{"compound": "Mo3WSeTe7", "space_group": "P3m1, no. 156", "system": "(0001) biaxial strain, ε = -1.5%", "method": "rVV10", "electron effective mass [mₑ]": 0.54}
{"compound": "marcasite FeS2", "space_group": "Pnnm", "system": "-1.5% biaxial strain in the (001) plane", "method": "WC", "electron effective mass [mₑ]": 1.47}
{"compound": "Cd2SSe", "space_group": "I212121", "system": "+2% biaxial strain in the (001) plane, other dimensions held", "method": "r2SCAN meta-GGA", "electron effective mass [mₑ]": 0.11}
{"compound": "BaPbZr2O6", "space_group": "P4/mmm", "method": "GGA-PBE", "electron effective mass [mₑ]": 0.90}
{"compound": "yttrium aluminum nitride (YAl2N3)", "space_group": "P-3m1, no. 164", "method": "r2SCAN+rVV10", "electron effective mass [mₑ]": 0.38}
{"compound": "CdSnO2", "space_group": "P4mm", "method": "PBE+D3(BJ)", "electron effective mass [mₑ]": 0.36}
{"compound": "tetragonal potassium chlorostannate", "space_group": "P4/mnc, no. 128", "system": "uniaxial strain ∥ [001]: -1.5%", "method": "rSCAN", "electron effective mass [mₑ]": 0.60}
{"compound": "gallium aluminum antimonide (GaAl4Sb5)", "space_group": "R3m, no. 160", "system": "(0001)-plane biaxial strain: +1.5%, cell clamped out of plane", "method": "DFT-LDA", "electron effective mass [mₑ]": 0.06}
{"compound": "smithsonite (ZnCO3)", "space_group": "R-3c", "method": "GGA-PBE", "electron effective mass [mₑ]": 0.69}
{"compound": "lithium lead bromide (LiPbBr3)", "space_group": "Pm-3m, no. 221", "method": "GGA-PBEsol", "electron effective mass [mₑ]": 0.57}
{"compound": "Sr3ZrTi2O9", "space_group": "P4/mmm", "system": "+2% biaxial strain in the (110) plane, other dimensions held", "method": "r2SCAN meta-GGA", "electron effective mass [mₑ]": 0.71}
{"compound": "Cu2InGaO4", "space_group": "P2/m", "method": "GGA-PBEsol", "electron effective mass [mₑ]": 0.47}